| Formula | Space group | Case | Functional | Remark | Result |
|---|---|---|---|---|---|
| Hf0.5Zr0.5O2:Al (Pca2₁, 6.25% cation-site substitution, 1.56% of O sites vacant for charge balance) | - | Hf15Zr15Al2O63 SQS supercell, one configuration, matched to the polar phase's (001) plane at -2% biaxial strain, own lowest-energy orientation | r²SCAN+rVV10 | - | effective coordination number of O 3.3; mean bond length around O 2.112 Å |
| reaction Ir(cod)(Cp)* + H* → Ir(cod)* + CpH* on Ir(111) | - | cod: 1,5-cyclooctadiene | harmonic transition-state theory on optB88-vdW//rev-vdW-DF2 | the same calculation in rev-vdW-DF2 missed its lab check on barriers; the path may rise further; only an estimate, as no saddle converged | lg(kf/s⁻¹) at 200 °C, site-normalised, unit coverages -1.5; lg(kf/s⁻¹) at 300 °C, site-normalised, unit coverages 1.0; lg(kf/s⁻¹) at 400 °C, site-normalised, unit coverages 2.8; log10 kb (s⁻¹ per site, unit coverages) at 300 °C -18.8 |
| bare copper(111) | - | reaction Ru(tmm)(CO)3 → Ru(tmm)(CO)2* + CO* (Ru(tmm)(CO)3 = tricarbonyl(trimethylenemethane)ruthenium) at a full inhibitor layer of pivalic acid (bound by tBuCOOH → C5H9O2* + ½ H2; 3.4 per nm²), lateral cell area: 1.48 nm² | r²SCAN+rVV10 | an unconfirmed saddle; the inhibitors move aside, over an unknown barrier | Bader charge of the reacting Ru atom at the transition state 0.63 e; Bader charge of the reacting C atom at the transition state 0.76 e |
| acetylacetone (enol) adsorbed on α-cristobalite SiO2(101) with 4.9 single silanols per nm² | - | undissociated, 0.61 molecules/nm² | rev-vdW-DF2//r²SCAN+rVV10 | the same calculation in r2SCAN+rVV10 missed its lab check | Ead (negative values indicate attraction to the surface) -0.94 eV |
| gas-phase dissociative electron attachment e⁻ + Te(OH)(OiPr) → Te(OiPr) + OH⁻ | - | - | CCSD(T)//ωB97X-D3(BJ) | not checked against measurements | thermodynamic threshold energy at 0 K 1.13 eV |
| one Sn atom on free-standing monolayer 1H-MoSe2 with a vacancy of one Mo and all its six Se neighbours | - | - | RPBE on r²SCAN+rVV10 geometries | the same calculation in r2SCAN+rVV10 missed its lab check; the empty opening is metastable | E_sheet + E_free atom − E_sheet+atom at the most stable site 6.08 eV; ΔE_min (ref. adatom on pristine sheet) -5.49 eV |
| Y-doped zinc-blende GaN (25% of cations replaced) | - | stress-free, Ga36Y12N48 SQS supercell, one configuration | DFT (PBEsol) | the same calculation in HSE06 missed its lab check | calculated bandgap (counting any defect levels) 1.7 eV |
| Pd5CdSe | P4/mmm | r2SCAN structure | LAK + Boltzmann transport with a constant mean free path | not checked against measurements | [ρ(B) − ρ(0)]/ρ(0) (orbital, B ⊥ J, mean of three axes, Bλ = 100 T nm) 1.4 %; [ρ(B) − ρ(0)]/ρ(0) (orbital, B ⊥ J, mean of three axes, Bλ = 1000 T nm) 37 %; ordinary (orbital) longitudinal magnetoresistance averaged over three axes at a field–mean-free-path product of 100 T nm 0.51 %; ordinary (orbital) longitudinal magnetoresistance averaged over three axes at a field–mean-free-path product of 1000 T nm 13 % |
| indium zinc oxide (amorphous, 1 In per 2 Zn) | - | O atom (bonded to 4 Zn at 1.91 to 2.01 Å), defect-free, melt-quenched sample 2 | HSE06 on r²SCAN geometries | such values missed their lab check; a learned potential made the glass | ¹⁷O QCC (C_Q) 1.82 MHz |
| indium gallium oxide (amorphous, 1 In per 1 Ga) | - | In atom (bonded to 6 O at 2.09 to 2.39 Å), defect-free, melt-quenched sample 3 | DFT (r2SCAN) | such values missed their lab check, which had only other elements; a learned potential made the glass | ¹¹⁵In quadrupolar coupling constant C_Q -155 MHz; quadrupolar asymmetry parameter ηQ 0.78 |
| YF3(010) | - | reaction Y(HCOO)* + 2 F* → Y vacancy + YF2(HCOO)(g) at a top Y atom (originally bonded to 8 F), lateral cell area of 1.66 nm² | r²SCAN+rVV10 | not checked against measurements | ΔE_des of the etch product 6.27 eV |
| t-ZrO2 (001) slab in vacuum (P42/nmc, 6 cation layers) | - | indices referred to a 3.6 × 3.6 × 5.2 Å cell, 2 O adsorbed as peroxide per 26 Å² surface cell on each side | r²SCAN+rVV10 | not checked against measurements | surface stress component parallel to the 5.08 Å lattice vector (positive = tensile) -0.33 N/m; surface stress f⊥ (perpendicular to the 5.08 Å cell edge, positive for tension) -0.33 N/m; magnitude of the surface shear stress along the 5.08 Å cell edge 8.88 N/m |